Computed values

When BeCdSi2As4 [I-4, #82] is calculated with r2SCAN meta-GGA, the mean electron mass is 0.26 electron masses.